DFT results

We ran r2SCAN+rVV10 on an isolated GaN(0001) slab of 7 cation planes built from the P6_3mc wurtzite phase (uncovered surfaces) (remark: not checked against measurements; includes the effect of the field from its faces' net charge) and found that its excess stress per surface in the direction of the 3.19 Å cell edge (positive values tensile) is -2.79 N/m, its excess in-plane normal force per unit width per face perpendicular to the 3.19 Å cell edge (positive in tension) is -2.76 N/m and its magnitude of the excess shear force per unit length per face along the 3.19 Å cell edge is 0.03 N/m.